Simulation summary

Calculations on NbIr2Pt [#123] with DFT (r2SCAN) yield a nearest neighbours (Ir–Pt) of 2.76 Å and a nearest neighbours (Nb–Ir) of 2.76 Å.
Calculations on Y3C5 [P4/mmm] with DFT (r2SCAN) yield a nearest neighbours (C–C) of 1.34 Å and a nearest neighbours (Y–C) of 2.27 Å.
Calculations on KTbCr2O8 [#19] with DFT (r2SCAN) yield a nearest neighbours (Cr–O) of 1.63 Å, a nearest neighbours (Tb–O) of 2.27 Å and a nearest neighbours (K–O) of 2.70 Å.
With r2SCAN+rVV10, we obtain for Li3CeTe3 [#148] a nearest neighbours (Li–Te) of 2.78 Å and a nearest neighbours (Ce–Te) of 3.18 Å.
Calculations on Mg3(PO4)2·22H2O [P-1] with r2SCAN+rVV10 yield a nearest neighbours (H–O) of 0.97 Å, a nearest neighbours (P–O) of 1.54 Å and a nearest neighbours (Mg–O) of 2.02 Å.
Calculations on BaUI6 [#9] with r2SCAN+rVV10 yield a nearest neighbours (U–I) of 2.98 Å and a nearest neighbours (Ba–I) of 3.39 Å.
With r2SCAN+U, we obtain for RbK2VF6 [#14] a nearest neighbours (V–F) of 1.95 Å, a nearest neighbours (K–F) of 2.62 Å and a nearest neighbours (Rb–F) of 2.67 Å.
Calculations on PuPoO4 [#141] with r2SCAN+U yield a nearest neighbours (Po–O) of 2.35 Å and a nearest neighbours (Pu–O) of 2.35 Å.
With r2SCAN+rVV10, we obtain for Cs2CeHg2S5 [P2/c] a nearest neighbours (Hg–S) of 2.39 Å, a nearest neighbours (Ce–S) of 2.75 Å and a nearest neighbours (Cs–S) of 3.43 Å.
Calculations on Sc3HfAl4 [#51] with DFT (r2SCAN) yield a nearest neighbours (Sc–Al) of 2.92 Å and a nearest neighbours (Hf–Al) of 2.96 Å.
Calculations on Pt2CuAl [#123] with DFT (r2SCAN) yield a nearest neighbours (Pt–Al) of 2.64 Å and a nearest neighbours (Pt–Cu) of 2.64 Å.
With DFT (r2SCAN), we obtain for MoGaAl [#1] a nearest neighbours (Ga–Al) of 2.58 Å, a nearest neighbours (Mo–Al) of 2.63 Å and a nearest neighbours (Mo–Ga) of 2.64 Å.
Calculations on ordered Mg0.25Hg0.5Cd0.25Se [#121] with r2SCAN+rVV10 yield a nearest neighbours (Mg–Se) of 2.56 Å, a nearest neighbours (Cd–Se) of 2.64 Å and a nearest neighbours (Hg–Se) of 2.66 Å.
With DFT (r2SCAN), we obtain for Rh2S3 [R-3] a nearest neighbours (Rh–S) of 2.37 Å.
Calculations on BaPd4In6 [#121] with DFT (r2SCAN) yield a nearest neighbours (Pd–In) of 2.67 Å and a nearest neighbours (Ba–Pd) of 3.42 Å.
With r2SCAN+U, we obtain for Cu3TiBr2F6 [#12] a nearest neighbours (Ti–F) of 1.84 Å, a nearest neighbours (Cu–F) of 1.94 Å and a nearest neighbours (Cu–Br) of 2.28 Å.
Calculations on Sm3Ru2Ge4 [#12] with DFT (r2SCAN) yield a nearest neighbours (Ru–Ge) of 2.43 Å and a nearest neighbours (Sm–Ge) of 3.00 Å.
Calculations on Ca3Cu3Ag [#12] with DFT (r2SCAN) yield a nearest neighbours (Cu–Cu) of 2.41 Å, a nearest neighbours (Cu–Ag) of 2.60 Å and a nearest neighbours (Ca–Cu) of 3.00 Å.
With r2SCAN+rVV10, we obtain for ordered Rb2Sn0.5Si0.5S3 [#8] a nearest neighbours (Si–S) of 2.08 Å, a nearest neighbours (Sn–S) of 2.33 Å and a nearest neighbours (Rb–S) of 3.20 Å.
Calculations on C3H8Cl4N2O2W [#14] with r2SCAN+rVV10 yield a nearest neighbours (N–H) of 1.01 Å, a nearest neighbours (H–C) of 1.09 Å, a nearest neighbours (C–O) of 1.28 Å, a nearest neighbours (W–O) of 1.69 Å and a nearest neighbours (W–Cl) of 2.32 Å.
Calculations on MgCo2Ga [#123] with DFT (r2SCAN) yield a nearest neighbours (Co–Ga) of 2.49 Å and a nearest neighbours (Mg–Co) of 2.66 Å.
Calculations on SrIn3 [Pmmn] with DFT (r2SCAN) yield a nearest neighbours (In–In) of 3.10 Å and a nearest neighbours (Sr–In) of 3.47 Å.
Calculations on Ba3PtAl10O20 [#12] with DFT (r2SCAN) yield a nearest neighbours (Al–O) of 1.73 Å, a nearest neighbours (Pt–O) of 1.99 Å and a nearest neighbours (Ba–O) of 2.54 Å.
With r2SCAN+U, we obtain for ZnCoCm2O6 [R-3] a nearest neighbours (Co–O) of 1.88 Å, a nearest neighbours (Zn–O) of 2.05 Å and a nearest neighbours (Cm–O) of 2.33 Å.
Calculations on PtAu2F8 [#14] with DFT (r2SCAN) yield a nearest neighbours (Pt–F) of 1.95 Å and a nearest neighbours (Au–F) of 2.00 Å.
With r2SCAN+rVV10, we obtain for Ca4GeBr5 [#12] a nearest neighbours (Ca–Br) of 2.87 Å and a nearest neighbours (Ca–Ge) of 2.93 Å.
With r2SCAN+rVV10, we obtain for Rb3LaPm2Te6 [C2/m] a nearest neighbours (Pm–Te) of 3.18 Å, a nearest neighbours (La–Te) of 3.23 Å and a nearest neighbours (Rb–Te) of 3.60 Å.
Calculations on PdAu2Zn6 [C2/m] with DFT (r2SCAN) yield a nearest neighbours (Pd–Zn) of 2.63 Å, a nearest neighbours (Zn–Zn) of 2.63 Å and a nearest neighbours (Au–Zn) of 2.65 Å.
With DFT (r2SCAN), we obtain for SrCaSnN [#63] a nearest neighbours (Ca–N) of 2.44 Å, a nearest neighbours (Sr–N) of 2.54 Å and a nearest neighbours (Sn–Sn) of 2.99 Å.
With DFT (r2SCAN), we obtain for V3WMo8 [#71] a nearest neighbours (V–Mo) of 2.66 Å, a nearest neighbours (Mo–Mo) of 2.68 Å and a nearest neighbours (W–Mo) of 2.70 Å.
Calculations on Cs3Zr7BCl20 [#167] with r2SCAN+rVV10 yield a nearest neighbours (Zr–B) of 2.31 Å, a nearest neighbours (Zr–Cl) of 2.37 Å and a nearest neighbours (Cs–Cl) of 3.51 Å.
With r2SCAN+rVV10, we obtain for Tl2Sc2ZrSe6 [C2/m] a nearest neighbours (Zr–Se) of 2.69 Å, a nearest neighbours (Sc–Se) of 2.70 Å and a nearest neighbours (Tl–Se) of 3.23 Å.